DFT results

At the r²SCAN+D3(BJ) level, Y6P3TeSe2 (C2/m) shows an average DOS within approximately ±0.4 eV of the Fermi level of 0.328 states/eV per atom.